Relaxed structures from a DFT study of randomly placed Sb atoms on Si sites in TiSi2 (Fddd); 2.9 per 100 lattice sites, or 4% of the Si sites

They can include metastable forms, forms that only their symmetry keeps from distorting, and reference structures, such as a clean host or a free molecule. Many lattices were held, and may come from another functional. Learned potentials proposed many of the starting structures, and made any amorphous part.

A periodic cell (6 Sb, 134 Si and 70 Ti atoms), relaxed in PBEsol with the lattice free:
210
Lattice="-4.7938 -12.3426 4.2766 4.7998 4.1191 12.8507 -11.9931 8.2338 4.2825" pbc="T T T"
Si -1.197 -0.783 2.032
Ti -3.646 -2.112 2.103
Si -3.627 0.61 2.12
Si -1.189 -3.441 2.163
Si -4.889 -10.944 4.128
Ti -4.8 -8.22 4.259
Si -2.392 -6.889 4.284
Si -4.804 -5.47 4.284
Ti -2.4 -4.16 4.301
Ti -7.211 -4.119 4.287
Si -4.893 -2.834 4.275
Si -7.217 -1.35 4.29
Sb -2.429 -1.344 4.309
Ti -4.845 0.02 4.292
Ti -0.005 0.009 4.302
Si -7.236 1.324 4.29
Si -2.392 1.455 4.29
Si -9.587 2.762 4.293
Ti -7.191 4.112 4.292
Si -9.527 5.488 4.336
Si -4.92 2.731 4.397
Ti -5.994 -10.279 6.377
Sb -8.412 -8.933 6.425
Si -3.583 -8.806 6.403
Si -10.865 -7.44 6.402
Si -5.933 -7.425 6.42
Ti -8.39 -6.12 6.419
Ti -3.584 -6.134 6.421
Si -10.783 -4.792 6.408
Si -5.997 -4.796 6.427
Si -1.186 -4.84 6.434
Si -8.395 -3.38 6.417
Si -3.615 -3.398 6.434
Ti -10.783 -2.042 6.415
Ti -6.008 -2.047 6.433
Si -13.172 -0.696 6.411
Si -8.403 -0.705 6.427
Si -10.786 0.714 6.428
Si -6.044 0.733 6.43
Si -1.199 0.737 6.438
Ti -13.185 2.055 6.427
Ti -8.401 2.058 6.437
Ti -3.605 2.067 6.442
Ti 1.168 2.087 6.416
Si -10.786 3.385 6.431
Si -1.205 3.415 6.442
Si -8.382 4.803 6.445
Si -3.607 4.835 6.434
Ti -10.799 6.131 6.424
Ti -5.987 6.174 6.428
Ti -1.175 -2.096 6.48
Si -3.743 -0.649 6.53
Si -6.032 3.432 6.47
Si -4.814 -9.505 8.546
Si -11.938 -5.457 8.537
Ti -14.323 -4.137 8.48
Ti -9.578 -4.109 8.547
Si -11.971 -2.767 8.545
Si 0.086 -1.404 8.51
Si -14.371 -1.322 8.533
Ti -2.436 0.031 8.532
Si -9.574 6.857 8.541
Ti -7.158 -8.168 8.607
Ti -2.391 -8.195 8.559
Si -9.592 -6.877 8.562
Si -4.773 -6.848 8.568
Si -7.189 -5.433 8.563
Si -2.394 -5.449 8.569
Ti -4.8 -4.104 8.57
Si -7.206 -2.764 8.561
Si -2.421 -2.781 8.576
Si -4.841 -1.367 8.612
Si -9.587 -1.345 8.558
Ti -11.987 -0.002 8.562
Ti -7.205 0 8.571
Si -9.594 1.338 8.57
Si -4.835 1.361 8.555
Si 0.004 1.351 8.575
Si -11.985 2.744 8.568
Si -7.21 2.756 8.582
Si -2.406 2.789 8.573
Si 2.33 2.849 8.58
Ti -9.585 4.099 8.57
Ti -4.795 4.116 8.57
Ti -0.009 4.132 8.569
Si -11.926 5.381 8.592
Si -7.175 5.444 8.571
Si -2.399 5.467 8.562
Sb -15.585 -3.401 10.629
Sb -8.426 8.908 10.649
Si -3.606 -7.494 10.698
Ti -5.996 -6.165 10.698
Ti -1.191 -6.164 10.702
Si -13.107 -4.88 10.662
Si -8.386 -4.813 10.689
Si -3.611 -4.824 10.706
Si -1.194 -3.512 10.708
Si -10.759 -3.383 10.673
Si -6.009 -3.397 10.698
Ti -3.628 -2.074 10.728
Ti 1.238 -2.075 10.706
Ti -13.146 -2.023 10.685
Ti -8.387 -2.045 10.701
Si -10.77 -0.698 10.695
Si -6.016 -0.696 10.72
Sb -1.208 -0.715 10.735
Si -13.167 0.734 10.703
Si -8.393 0.715 10.708
Si -3.682 0.775 10.692
Si 1.258 0.784 10.748
Ti -10.785 2.056 10.709
Ti -6.004 2.066 10.71
Ti -1.214 2.1 10.711
Si -8.39 3.386 10.71
Si -3.604 3.417 10.711
Si 1.153 3.429 10.719
Si -10.759 4.792 10.726
Si -5.988 4.806 10.714
Si -1.218 4.844 10.703
Ti -8.389 6.122 10.704
Ti -3.593 6.169 10.708
Si -10.85 7.447 10.687
Si -5.911 7.442 10.686
Si -2.413 -6.839 12.824
Si -9.552 -5.465 12.822
Si 0.019 -5.453 12.825
Si -4.811 -5.449 12.835
Ti -11.936 -4.138 12.772
Ti -7.197 -4.111 12.833
Ti -2.406 -4.108 12.838
Si -9.578 -2.773 12.826
Si -4.833 -2.785 12.847
Si -14.413 -2.605 12.802
Si -7.187 -1.351 12.84
Si -11.961 -1.305 12.825
Ti -9.585 0.001 12.844
Si -7.192 1.338 12.846
Si -11.98 1.362 12.849
Si -2.424 1.357 12.848
Si -9.584 2.755 12.846
Ti -7.187 4.085 12.849
Ti -2.402 4.117 12.847
Ti 2.396 4.123 12.821
Si -0.019 5.458 12.834
Si -2.382 6.887 12.843
Si 0.013 -2.777 12.856
Ti -4.801 0.001 12.85
Ti 0.033 0.029 12.92
Si 2.424 1.338 12.885
Si -4.797 2.768 12.851
Si -0.024 2.784 12.852
Ti -11.984 4.113 12.851
Si -9.565 5.419 12.858
Si -4.782 5.438 12.854
Si -7.178 6.763 12.854
Ti -9.631 8.194 12.899
Ti -4.753 8.195 12.86
Si -2.521 -1.399 12.964
Sb -7.087 9.609 12.985
Si -1.238 -7.518 14.928
Si -1.165 -4.787 14.936
Ti -3.611 -6.154 14.966
Si -6.009 -4.82 14.964
Si -8.388 -3.392 14.975
Si -3.599 -3.389 14.969
Si 1.221 -3.398 14.986
Ti -5.995 -2.052 14.99
Ti -1.192 -2.053 14.993
Ti -10.737 -2.007 14.952
Si -8.352 -0.688 14.958
Si -3.639 -0.674 15.028
Si 1.21 -0.732 15.015
Si -13.182 -0.589 14.982
Si -10.762 0.747 14.98
Si -5.988 0.731 14.98
Si -1.247 0.703 14.985
Ti -8.379 2.07 14.983
Ti -3.603 2.063 14.993
Si -10.767 3.407 14.982
Si -5.986 3.404 14.992
Si -1.228 3.386 14.997
Si -8.368 4.821 14.995
Si -3.603 4.815 14.99
Ti -1.224 6.147 15.009
Ti -5.98 6.157 15.001
Si -8.377 7.501 15.018
Si -3.553 7.474 14.998
Si -5.807 8.826 15.15
Ti -8.45 10.34 15.054
Si -2.337 -5.454 17.008
Ti -4.831 -4.078 17.067
Si -7.211 -2.764 17.11
Si -2.4 -2.75 17.119
Si -4.807 -1.336 17.132
Si -9.477 -1.249 17.104
Ti -7.173 0.022 17.112
Ti -11.977 0.06 17.117
Si -9.567 1.377 17.117
Si -4.797 1.356 17.13
Si -7.184 2.781 17.125
Ti -9.584 4.123 17.129
Ti -4.799 4.118 17.135
Si -7.186 5.465 17.141
Si -9.589 6.882 17.145
Si -7.138 10.97 17.09
Ti -7.187 8.226 17.156
Si -10.763 -0.662 19.247
Si -8.354 0.751 19.242
Ti -10.773 2.079 19.242
Ti -8.384 -2.034 19.277

A periodic cell (6 Sb, 134 Si and 70 Ti atoms), relaxed in PBEsol with the lattice free:
210
Lattice="-11.9845 -4.1143 -0.003 2.4042 -12.3584 8.5586 -2.3958 8.2349 12.8298" pbc="T T T"
Si -10.801 -3.388 2.142
Ti -3.6 -2.053 2.143
Ti -8.395 -2.045 2.126
Si -5.975 -0.689 2.129
Si -1.201 -0.7 2.149
Ti -10.806 -6.153 2.155
Si -8.429 -4.771 2.181
Si -5.995 -3.391 2.153
Si -1.225 -3.377 2.168
Si -11.969 -1.352 4.233
Si -7.149 -1.387 4.225
Ti -9.586 -8.231 4.306
Ti -4.76 -8.202 4.33
Si -7.194 -6.871 4.288
Si -2.372 -6.878 4.312
Si -9.596 -5.468 4.299
Si -0.033 -5.496 4.343
Si -4.788 -5.45 4.291
Ti -11.978 -4.121 4.278
Ti -7.18 -4.117 4.284
Ti -2.391 -4.118 4.302
Si -9.569 -2.768 4.258
Si -4.779 -2.771 4.28
Si -0.001 -2.771 4.295
Si -2.398 -1.357 4.283
Ti -4.786 -0.004 4.274
Si -2.385 1.346 4.27
Ti -10.82 -2.103 6.337
Si -8.26 -0.65 6.276
Si -8.396 -11.634 6.424
Ti -10.784 -10.291 6.437
Ti -6.009 -10.268 6.425
Ti -1.16 -10.264 6.431
Si 1.21 -8.939 6.423
Si -3.579 -8.821 6.438
Si -10.794 -7.527 6.428
Si -6.008 -7.513 6.424
Si -1.173 -7.511 6.435
Ti -8.392 -6.177 6.421
Ti -3.59 -6.15 6.422
Si -10.792 -4.845 6.415
Si -5.987 -4.828 6.416
Si -1.201 -4.814 6.442
Si -8.379 -3.424 6.405
Si -3.596 -3.405 6.421
Ti -5.989 -2.062 6.4
Ti -1.202 -2.069 6.417
Si -3.588 -0.725 6.401
Si -10.79 0.722 6.394
Si -5.959 0.714 6.396
Si -1.222 0.675 6.393
Ti -3.594 2.022 6.394
Si -1.126 3.333 6.382
Si -8.424 -8.916 6.472
Si -4.796 -6.878 8.541
Ti -9.582 -4.167 8.55
Si -12.05 -2.847 8.517
Sb -9.56 -1.363 8.493
Si -4.767 -1.375 8.529
Ti -12.013 0.022 8.55
Ti -7.152 0.006 8.52
Ti -2.396 -0.02 8.546
Si -4.765 1.319 8.537
Si -9.602 1.452 8.532
Si -7.1 2.717 8.454
Si -2.402 2.767 8.538
Si -9.587 -15.117 8.561
Si -7.215 -13.699 8.574
Si -2.377 -13.697 8.563
Ti -4.824 -12.37 8.608
Ti -9.58 -12.349 8.555
Ti 0.011 -12.347 8.569
Si -7.191 -11 8.559
Si -9.593 -9.595 8.575
Si -4.795 -9.569 8.572
Si 0.033 -9.564 8.562
Ti -7.182 -8.238 8.564
Ti -2.379 -8.231 8.559
Si -9.583 -6.9 8.557
Si 0.012 -6.886 8.561
Si -11.985 -5.498 8.554
Si -7.185 -5.488 8.554
Si -2.391 -5.477 8.564
Ti -4.778 -4.137 8.554
Ti 0.009 -4.128 8.565
Si -7.099 -2.846 8.559
Si -2.387 -2.787 8.552
Ti -4.823 4.089 8.595
Si -2.273 -10.943 8.666
Si -3.624 -7.558 10.648
Si -5.937 -0.718 10.638
Ti -1.224 2.026 10.647
Si -8.384 -13.053 10.684
Si -1.161 -11.671 10.732
Si -5.997 -11.639 10.706
Ti -8.385 -10.296 10.693
Ti -3.596 -10.296 10.698
Ti 1.202 -10.288 10.694
Si -5.998 -8.952 10.689
Si -10.777 -8.94 10.694
Si -1.19 -8.941 10.68
Si -8.386 -7.538 10.69
Si 1.218 -7.52 10.68
Ti -10.783 -6.189 10.689
Ti -5.989 -6.186 10.686
Ti -1.186 -6.182 10.684
Si -8.38 -4.861 10.687
Si -3.582 -4.838 10.684
Si -10.795 -3.433 10.684
Si -5.954 -3.43 10.698
Si -1.193 -3.42 10.689
Ti -8.359 -2.113 10.719
Ti -3.583 -2.074 10.679
Si -1.197 -0.738 10.688
Si -10.806 -0.646 10.675
Si -8.338 0.608 10.681
Si -13.197 0.713 10.722
Si -3.595 0.694 10.671
Ti -10.812 2.045 10.707
Ti -5.958 2.036 10.672
Sb -8.386 3.399 10.694
Si -3.578 3.392 10.7
Si -5.918 4.884 10.727
Ti -3.59 6.182 10.706
Si -2.499 -6.841 12.716
Si -7.062 -1.404 12.728
Ti -7.187 -12.356 12.82
Si -9.585 -11.007 12.823
Si -4.785 -11.014 12.823
Si -7.188 -9.59 12.823
Si -2.382 -9.6 12.808
Ti 0.043 -8.268 12.772
Ti -9.583 -8.242 12.827
Ti -4.792 -8.243 12.808
Si -7.186 -6.899 12.82
Si -9.585 -5.503 12.831
Si -4.809 -5.463 12.817
Si 0.016 -5.463 12.821
Ti -11.984 -4.167 12.837
Ti -7.176 -4.132 12.817
Ti -2.389 -4.127 12.821
Si -9.537 -2.863 12.839
Si -4.753 -2.797 12.821
Si 0.001 -2.785 12.828
Si -2.397 -1.372 12.825
Ti -4.791 -0.011 12.823
Ti -9.602 0.055 12.774
Si -7.158 1.345 12.84
Si -2.478 1.273 12.823
Si -12.042 1.473 12.834
Si -4.795 2.78 12.838
Ti -11.992 4.152 12.841
Si -9.594 5.477 12.835
Si -2.419 6.922 12.848
Sb -12.017 -1.358 12.888
Si -9.69 2.764 12.94
Ti -7.158 4.149 12.894
Ti -2.431 4.14 12.866
Si -4.775 5.478 12.862
Si -8.382 -8.955 14.95
Si -3.633 -8.987 14.93
Si -5.979 -7.528 14.948
Ti -10.749 -10.279 14.977
Ti -5.987 -10.302 14.951
Si -10.78 -7.523 14.961
Sb -1.187 -7.514 14.959
Ti -8.383 -6.22 14.967
Ti -3.609 -6.155 14.95
Si -10.789 -4.866 14.978
Si -5.981 -4.85 14.954
Si -1.176 -4.709 14.959
Si -8.386 -3.56 14.954
Si -3.572 -3.394 14.953
Ti -5.949 -2.084 14.953
Ti -1.189 -2.042 14.966
Sb -8.387 -0.722 14.963
Si -3.58 -0.718 14.97
Si -1.214 0.696 14.984
Si -10.862 0.798 14.976
Si -5.901 0.77 14.993
Ti -8.382 2.098 14.981
Ti -3.587 2.067 14.988
Si -5.973 3.422 14.995
Ti -10.774 -2.125 15.053
Si -13.312 -0.64 15.11
Si -7.277 -2.737 17.02
Si -9.576 -9.546 17.118
Ti -7.218 -8.186 17.058
Si -9.617 -6.875 17.094
Si -4.772 -6.896 17.099
Si -11.993 -5.468 17.114
Si -7.2 -5.458 17.101
Si -2.366 -5.454 17.095
Ti -9.597 -4.11 17.108
Ti -4.754 -4.141 17.053
Ti 0.009 -4.115 17.114
Si -12.023 -2.789 17.134
Si -2.386 -2.769 17.109
Si -4.781 -1.327 17.107
Ti -2.398 -0.008 17.123
Si 0.097 -6.839 17.208
Si -9.703 -1.378 17.232
Si -8.459 -7.469 19.234
Ti -5.986 -6.173 19.246
Si -3.506 -4.868 19.23
Si -10.788 -8.937 19.261
Ti -10.794 -6.172 19.252
Si -8.461 -4.86 19.265
Sb -5.974 -3.38 19.254
Si -1.186 -3.397 19.253

A periodic cell (6 Sb, 134 Si and 70 Ti atoms), relaxed in PBEsol with the lattice free:
210
Lattice="-11.9844 -0.0015 -4.2723 -2.4025 -12.359 8.5563 -2.4013 8.2376 12.8323" pbc="T T T"
Ti -10.779 -2.089 -2.137
Si -8.361 -0.764 -2.135
Si -10.683 0.623 -2.039
Ti -9.628 -4.105 -0.057
Si -11.997 -5.471 -0.016
Si -12.014 -2.776 -0.019
Si -7.182 -2.79 -0.005
Si -9.597 -1.363 0
Si -4.798 -1.412 -0.001
Ti -2.417 -0.07 -0.018
Ti -11.995 -0.001 0.011
Ti -7.196 -0.049 0.002
Si -9.647 1.322 0.034
Si -13.265 -7.544 2.018
Ti -10.779 -6.178 2.091
Si -13.19 -4.824 2.139
Sb -8.357 -4.838 2.113
Si -10.853 -3.341 2.117
Ti -13.18 -2.058 2.143
Ti -3.58 -2.066 2.142
Ti -8.386 -2.026 2.138
Si -1.189 -0.754 2.141
Si -10.798 -0.701 2.149
Si -5.993 -0.72 2.145
Si -8.419 0.682 2.126
Si -5.904 -3.353 2.151
Si -13.174 0.721 2.161
Si -3.558 0.71 2.155
Ti -5.952 2.026 2.211
Ti -10.795 2.068 2.17
Si -13.18 3.415 2.163
Si -11.882 -9.673 4.222
Ti -4.763 -0.019 4.236
Si -7.321 1.411 4.201
Ti -9.569 -8.254 4.278
Sb -12.002 -6.9 4.294
Si -7.183 -6.907 4.278
Si -4.796 -5.459 4.27
Ti -11.988 -4.072 4.291
Ti -7.157 -4.086 4.332
Ti -2.4 -4.122 4.269
Si -4.764 -2.773 4.295
Si -9.598 -2.749 4.282
Si -2.378 -1.353 4.264
Si -11.993 -1.331 4.29
Si -7.203 -1.341 4.288
Ti -9.601 0.006 4.284
Si -11.997 1.347 4.297
Si -2.403 1.344 4.319
Si -9.654 2.768 4.331
Si -4.819 2.767 4.349
Ti -11.991 4.126 4.297
Ti -7.2 4.134 4.303
Si -9.596 -5.408 4.385
Ti -6.029 -10.347 6.342
Si -8.264 -8.923 6.321
Si -3.538 -8.936 6.295
Si -8.41 -11.664 6.393
Ti -10.81 -10.335 6.381
Si -13.187 -8.971 6.434
Si -5.972 -7.479 6.398
Ti -8.375 -6.178 6.443
Ti -3.589 -6.178 6.409
Si -5.978 -4.827 6.438
Si -13.199 -3.387 6.432
Si -8.399 -3.406 6.436
Si -3.581 -3.415 6.42
Ti -10.802 -2.063 6.428
Ti -5.993 -2.099 6.421
Si -8.474 -0.759 6.444
Si -3.521 -0.763 6.409
Si -13.184 -0.709 6.427
Si -10.803 0.716 6.427
Sb -5.997 0.723 6.43
Ti -13.189 2.057 6.431
Ti -8.425 2.083 6.427
Si -10.815 3.418 6.439
Si -6.007 3.541 6.443
Si -13.191 4.82 6.429
Si -8.413 4.849 6.422
Ti -10.797 6.174 6.423
Si -10.69 -7.548 6.53
Ti -13.229 -6.151 6.488
Si -10.821 -4.801 6.474
Ti -3.568 2.083 6.456
Ti -2.423 -8.206 8.527
Ti -9.589 4.111 8.549
Si -7.191 5.462 8.548
Si -9.577 6.868 8.549
Si -7.204 -11.205 8.558
Sb -2.358 -11.087 8.552
Si -14.386 -9.575 8.597
Sb -9.584 -9.573 8.582
Sb -4.887 -9.533 8.574
Ti -12.024 -8.209 8.592
Ti -7.212 -8.142 8.569
Si -14.408 -6.889 8.588
Si -9.575 -6.737 8.607
Si -4.8 -6.744 8.565
Si -12.012 -5.453 8.595
Si -7.194 -5.403 8.574
Si -2.468 -5.371 8.574
Ti -14.389 -4.118 8.563
Ti -9.596 -4.08 8.578
Ti -4.802 -4.071 8.566
Si -11.997 -2.767 8.565
Si -7.198 -2.759 8.568
Si -2.396 -2.746 8.563
Si -14.385 -1.36 8.556
Si -9.625 -1.35 8.58
Si -4.792 -1.341 8.563
Ti -11.993 -0.002 8.562
Ti -7.233 -0.019 8.614
Ti -2.397 0.007 8.567
Si -14.376 1.342 8.565
Si -9.596 1.342 8.56
Si -11.994 2.752 8.558
Si -7.19 2.766 8.562
Si -2.37 2.791 8.573
Ti -14.387 4.076 8.553
Ti -4.787 4.123 8.562
Si -11.975 5.43 8.558
Si -2.393 5.468 8.563
Si -14.381 6.729 8.552
Si -4.683 1.401 8.671
Si -13.225 -7.494 10.721
Si -8.417 -7.478 10.738
Si -3.603 -7.493 10.716
Ti -10.81 -6.162 10.721
Ti -6.014 -6.164 10.711
Si -13.204 -4.811 10.71
Si -8.403 -4.802 10.708
Si -3.632 -4.808 10.718
Si -10.804 -3.399 10.704
Si -6.006 -3.394 10.705
Ti -13.192 -2.057 10.692
Ti -3.604 -2.057 10.698
Ti -8.401 -2.05 10.694
Si -10.801 -0.701 10.695
Si -5.985 -0.706 10.698
Si -13.189 0.705 10.688
Si -8.403 0.713 10.707
Si -3.568 0.684 10.736
Ti -10.795 2.052 10.681
Ti -6 2.05 10.697
Si -13.194 3.391 10.677
Si -8.362 3.431 10.651
Si -3.598 3.401 10.693
Si -10.779 4.809 10.684
Si -5.994 4.814 10.688
Ti -8.392 6.156 10.688
Ti -3.609 6.162 10.689
Si -6.022 7.477 10.675
Ti -3.597 -10.299 10.793
Si -10.914 -8.879 10.819
Si -6.128 -8.881 10.83
Si -9.469 2.691 12.713
Si -12.003 -6.885 12.849
Si -14.387 -5.472 12.841
Si -9.599 -5.463 12.844
Si -4.809 -5.464 12.847
Ti -11.988 -4.122 12.835
Ti -7.194 -4.122 12.836
Si -14.373 -2.789 12.81
Si -9.59 -2.771 12.82
Si -4.795 -2.776 12.828
Si -11.981 -1.37 12.818
Si -7.191 -1.366 12.816
Ti -14.382 -0.009 12.813
Ti -9.589 -0.014 12.825
Ti -4.795 -0.012 12.833
Si -11.987 1.326 12.804
Si -7.167 1.313 12.823
Si -4.799 2.75 12.823
Ti -7.191 4.097 12.821
Si -4.807 5.422 12.825
Ti -4.8 -8.236 12.859
Si -7.194 -6.877 12.859
Si -8.411 -3.421 14.949
Ti -10.796 -2.092 14.949
Ti -6 -2.065 14.943
Ti -15.561 -2.046 14.899
Si -13.162 -0.728 14.929
Si -8.374 -0.726 14.937
Si -3.589 -0.705 14.95
Si -5.991 -7.509 14.989
Ti -8.403 -6.156 14.976
Ti -3.613 -6.17 14.985
Si -15.585 -4.862 14.959
Si -10.798 -4.838 14.969
Si -6.003 -4.822 14.972
Si -13.194 -3.421 14.965
Si -3.605 -3.4 14.959
Si -10.787 0.592 14.96
Si -5.993 0.694 14.951
Ti -8.358 2.023 14.954
Ti -3.601 2.054 14.952
Si -5.987 3.395 14.96
Si -3.605 4.807 14.953
Si -7.215 -2.761 17.042
Si -9.574 -1.374 17.041
Si -4.784 -1.374 17.045
Si -7.195 -5.48 17.106
Ti -14.35 -4.179 17.121
Ti -9.593 -4.127 17.1
Ti -4.791 -4.125 17.093
Si -11.968 -2.809 17.097
Ti -7.205 0.001 17.078
Si -4.833 1.37 17.058
Si -6.112 -3.474 19.125
